crystal & space group & method & result & lab value \\
\hline
Cs3LaF6 & R-3 & DFT-r2SCAN & density 3.88 g/cm³; cohesive energy 4.63 eV/atom & - \\
ScNiPb & P-62m & DFT-r2SCAN & density 9.32 g/cm³; cohesive energy 4.25 eV/atom; states at Fermi level 0.29 per eV per atom & - \\
Ba₂Mn₃FeAs₄ & Pmma & DFT-r2SCAN & density 5.77 g/cm³; energy above competing phases 30 meV/atom; cohesive energy 3.87 eV/atom & - \\
NaAg₄F₅ & R-3m & DFT-r2SCAN & density 6.60 g/cm³; energy above competing phases 1 meV/atom; cohesive energy 3.21 eV/atom & - \\
Ba₅Sc₄O₁₁ & I4/mmm & DFT-r2SCAN & density 5.32 g/cm³; energy above competing phases 21 meV/atom; cohesive energy 6.23 eV/atom & - \\
Hf₃As₄P₂S₆ & C2/m & r2SCAN+rVV10 & density 5.15 g/cm³; energy above competing phases 29 meV/atom; cohesive energy 4.91 eV/atom & - \\
Ba₂GaSbO₆ & Fm-3m & DFT-r2SCAN & density 7.13 g/cm³; energy above competing phases -16 meV/atom; cohesive energy 5.07 eV/atom & - \\
CsFeZnP₂ & I-4m2 & DFT-r2SCAN & density 4.49 g/cm³; energy above competing phases 23 meV/atom; cohesive energy 3.20 eV/atom & - \\
SbIBr2Cl6 & C2 & r2SCAN+D4 & density 2.90 g/cm³; energy above competing phases 21 meV/atom & - \\
α-ZrNCl & Pmmn & r2SCAN+rVV10 & density 3.96 g/cm³; energy above competing phases 59 meV/atom; cohesive energy 6.16 eV/atom & - \\
Hf₃InB & Pm-3m & DFT-r2SCAN & density 11.39 g/cm³; energy above competing phases 11 meV/atom; cohesive energy 5.98 eV/atom; states at Fermi level 0.46 per eV per atom & - \\
spinel CoFe2O4 & Fd-3m & r2SCAN+U & density 5.16 g/cm³; energy above competing phases 11 meV/atom & density 5.29 g/cm³ (spinel, X-ray density) \\
CoI₂ & Pnnm & r2SCAN+U+rVV10 & density 5.68 g/cm³; energy above competing phases 67 meV/atom & CoI2 (hexagonal, P-3m1): density 5.6 g/cm³ (298 K) \\
BaPbP2Se6 & Pc & r2SCAN+rVV10 & density 5.32 g/cm³; energy above competing phases 7 meV/atom; cohesive energy 3.67 eV/atom & - \\
BaLaAgTe₃ & Cmcm & r2SCAN+rVV10 & density 6.22 g/cm³; energy above competing phases -35 meV/atom; cohesive energy 4.42 eV/atom & - \\
SiF₄ & I-43m & r2SCAN+rVV10 & density 2.40 g/cm³; energy above competing phases -3327 meV/atom; cohesive energy 5.07 eV/atom & density 2.12 g/cm³ (cubic) \\